Calculated properties

r2SCAN meta-GGA run on polar orthorhombic (Pca21) HfO2 with Al on 6.25% of the cation sites and compensating vacancies on 1.56% of the O sites, with the dopants filling adjacent cation planes in turn, normal to the polar phase's c axis, stress-free, Hf30Al2O63 cell, uniform polarization reversal with oxygen crossing the cation planes, through Pbcm (remark: the same calculation in r2SCAN+rVV10 missed its lab check; real films switch at far lower fields) finished: intrinsic E_c from the steepest slope of the path (forward) = 14.5 MV/cm, intrinsic E_c from the steepest slope of the path (backward) = 14.5 MV/cm
DFT-LDA run on polar Pca2₁ phase of Hf₀.₅Zr₀.₅O₂ with 3.12 cat.% Ca and compensating vacancies on 1.56% of O sites, (001)-oriented film at -2% epitaxial strain, biaxial, one Zr₁₆Hf₁₅CaO₆₃ special quasirandom structure, uniform switching through the Pbcm phase, oxygen ions passing through the cation planes (remark: the same calculation in r2SCAN+rVV10 missed its lab check; real films switch at far lower fields) finished: intrinsic E_c from the steepest slope of the path (forward) = 20.4 MV/cm, intrinsic E_c from the steepest slope of the path (backward) = 21.2 MV/cm